First-principles data

r2SCAN gives V2NiMnO7 (C2, #5) (uniaxially strained by -4.5% along [001], zero transverse strain) (remark: not the ground state) a max. atomic spin moment ms of 4.084 μ_B and a uniaxial stress (tension positive) of -9.856 GPa.
r2SCAN gives BiNa2LaS4 (P-1, #2) (-1% [001] uniaxial strain) a longest Na–neighbour distance in the first coordination sphere of 3.021 angstrom and an average transverse strain of 0.228 %.
HSE06 predicts that PtBaO3 (Cmcm, #63) has a theoretical minimum vertical band gap of 2.434 eV.
HSE06 gives Cu2HfK2S4 (C2/m, #12) a V/N of 20.8 Å³/atom.